| Crystal | System | Theory | Remark | Log10 of the net rate per site in s⁻¹, ignoring competing reactions (150 °C) | Log10 of the net rate per site in s⁻¹, ignoring competing reactions (250 °C) | Log10 of the net rate per site in s⁻¹, ignoring competing reactions (350 °C) |
|---|---|---|---|---|---|---|
| methylated a-SiO2 (SiOCH model) with 2.8 Si-CH3 and 1.4 OH per nm² | reaction O-[C3H9Si]* + Hf(NMe2)4 → O-Hf(NMe2)3* + [C3H9Si]NMe2 (Hf(NMe2)4 = tetrakis(dimethylamido)hafnium) at a full inhibitor layer of (dimethylamino)trimethylsilane (bound by SiMe3(NMe2) + H* → SiC3H9* + C2H7N; 0.7 per nm²), 1.45 nm² cell, gas at 10 Pa | transition-state theory on r2SCAN+rVV10 | not checked against measurements; an unconfirmed saddle; one patch of a glass that a learned potential made; the slab may have a lower form; with estimated vibrations | -13.0 | -11.5 | -10.5 |